CoNi3Ge2 [P4mm], +1.6% biaxial strain in the (001) plane by LAK → computed bandgap 0.0 eV
In [I4/mmm, no. 139], +3% uniaxial strain along [001], other dimensions held by TM → reflectance at 589 nm 90.91 %, refractive index at a wavelength of 589 nm 0.952, Im(ñ) at 589 nm 6.171, refractive index at a wavelength of 193 nm 0.092, Im(ñ) at 193 nm 1.772 [experiment: unstrained In (I4/mmm): refractive index 1 (at 488 nm)]
AlAgIrNb [P4_2/mmc, no. 131] by GGA-PBEsol → formation energy from the elements -0.2 eV/atom
AuRu9Fe2 [P4/mmm, no. 123] by r²SCAN (remark: doubtful) → mean atomic volume 14 Å³ per atom
Pu2O2Se [P-3m1] by MACE-MPA-0 (machine-learned potential) → lowest Γ-point phonon frequency excluding acoustic modes (imaginary reported as negative) 71.21 cm-1
Ag5Pd4 [C2/m, no. 12], +1.5% biaxial strain in the (001) plane, other dimensions held by r²SCAN → mean nearest-neighbor separation 2.825 angstrom, shortest Ag–neighbor distance in the first coordination shell 2.804 angstrom, longest Ag–neighbour distance in the first coordination sphere 2.900 angstrom
HfS2Br2 [C2/m, no. 12], +4.5% biaxial strain in the (001) plane, other dimensions held by r²SCAN+D3(BJ) → computed minimum direct band gap 1.905 eV
OsCsF6 [R-3m, no. 166] by G0W0+BSE → binding energy of the lowest Q = 0 exciton 4.709 eV, energy of the first bright exciton 4.970 eV, n(589 nm) with excitonic effects 1.522
Ta6C [P-31m] by HSE → mean atomic volume 17 Å³ per atom
TiTa2Ge3C6 [P3m1, no. 156] by HSE → computed bandgap 0.0 eV
Zn4N2Se [Cmcm, no. 63] by r²SCAN → formation energy from the elements 0.0 eV/atom
LiZr3O6 [Cm] by r²SCAN → mean atomic volume 13 Å³ per atom